Calculated properties

We ran r2SCAN+rVV10 on the ligand transfer O* + TiF4 → O-TiF3* + F*, which hands F to a top Hf atom (originally bonded to 6 O) on clean m-HfO2(-111) (1.31 nm² cell) and found that its Bader charge on the reacting Hf atom in the transition state is 2.77 e, its Bader charge on the reacting O atom in the transition state is -1.19 e, its Bader charge on the reacting Ti atom in the transition state is 2.40 e and its Bader charge on the reacting F atom in the transition state is -0.74 e.